According to DFT-PBE, CrFeNi2P2 [P-62m] (-3% biaxial strain in the (0001) plane) has a volume per atom of 11 Å3/atom.
According to EAM (force field), ZrCuAl4 [Cmme] (remark: doubtful: it relaxed to a cell whose proportions differ from the given one's by over 8%) has a volume per atom of 19 Å3/atom.